DFT results

Q: What does r2SCAN give for Na₄Ba₃Ge₂N₆ [C2/m]?
A: The shear modulus of elasticity is 38 GPa and the Young's modulus is 96 GPa.

Q: What does r2SCAN give for MgGa₆Al₅Nb₃O₂₄ [Cm]?
A: The shear modulus of elasticity is 86 GPa and the Young's modulus is 221 GPa.

Task: estimate the r2SCAN+rVV10 result for Cs₈Rb₂Hf₅O₂F₃₀ [P1̄].
Answer: shear modulus of elasticity 14 GPa and Young's modulus 36 GPa

Task: estimate the r2SCAN+rVV10 result for ScTiN₂ [P4/nmm].
Answer: shear modulus of elasticity 192 GPa and Young's modulus 458 GPa

Q: What does r2SCAN give for InPS₄ [I4̄]?
A: The shear modulus of elasticity is 13 GPa and the Young's modulus is 33 GPa.

Task: estimate the r2SCAN result for Pb4HfTi3O12 [I4mm].
Answer: shear modulus of elasticity 47 GPa and Young's modulus 118 GPa

Q: What does r2SCAN+U give for Na6Fe3(PO4)4 [I-43d]?
A: The shear modulus of elasticity is 26 GPa and the Young's modulus is 61 GPa.

Q: What does r2SCAN give for Mg₅Re₂H₁₂ [R3̄m]?
A: The shear modulus of elasticity is 34 GPa and the Young's modulus is 87 GPa.

Task: estimate the r2SCAN result for Cs₂Rb₂TiO₄ [P1̄].
Answer: shear modulus of elasticity 11 GPa and Young's modulus 29 GPa

Task: estimate the r2SCAN result for ScBe₂B [Cmcm].
Answer: shear modulus of elasticity 116 GPa and Young's modulus 269 GPa

Q: What does r2SCAN+rVV10 give for Pb₂CdGeTe₄ [R3̄m]?
A: The shear modulus of elasticity is 24 GPa and the Young's modulus is 62 GPa.

Task: estimate the r2SCAN+rVV10 result for V(OH)F [R3m].
Answer: shear modulus of elasticity 14 GPa and Young's modulus 39 GPa

Q: What does r2SCAN give for Sr₂TiWO₆ [Fm3̄m]?
A: The shear modulus of elasticity is 105 GPa and the Young's modulus is 266 GPa.

Task: estimate the r2SCAN+U result for LiNiCr(PO4)2 [Pmn21].
Answer: shear modulus of elasticity 81 GPa and Young's modulus 200 GPa

Q: What does r2SCAN give for SrLaO₂ [I4₁/amd]?
A: The shear modulus of elasticity is 62 GPa and the Young's modulus is 157 GPa.

Q: What does r2SCAN give for Ca4LaBiTa2O12 [P21]?
A: The shear modulus of elasticity is 64 GPa and the Young's modulus is 166 GPa.

Q: What does r2SCAN give for ZrNb9 [P4/m]?
A: The shear modulus of elasticity is 14 GPa and the Young's modulus is 42 GPa.

Task: estimate the PBEsol result for CsAlSi₇Te₁₂ [P1].
Answer: shear modulus of elasticity 3 GPa and Young's modulus 7 GPa

Q: What does r2SCAN give for ScVB3 [Cmcm]?
A: The shear modulus of elasticity is 112 GPa and the Young's modulus is 280 GPa.

Q: What does r2SCAN give for V3NiB5 [Cmcm]?
A: The shear modulus of elasticity is 200 GPa and the Young's modulus is 486 GPa.

Q: What does r2SCAN give for YHfZr₄GeNbO₁₆ [P4̄2m]?
A: The shear modulus of elasticity is 38 GPa and the Young's modulus is 107 GPa.

Task: estimate the r2SCAN result for LaBi2Al5S12 [I41/acd].
Answer: shear modulus of elasticity 35 GPa and Young's modulus 91 GPa

Q: What does r2SCAN+rVV10 give for HgCdZn [C2/c]?
A: The shear modulus of elasticity is 15 GPa and the Young's modulus is 41 GPa.

Task: estimate the r2SCAN result for Na₂Cd₃SnO₆ [P3₁12].
Answer: shear modulus of elasticity 55 GPa and Young's modulus 142 GPa